AgZn6Ga2 (space group Immm)
functional: r2SCAN
spectral width of the hyperbolic regime: 0.00 eV
interband ε2 averaged over 800–2500 nm: 45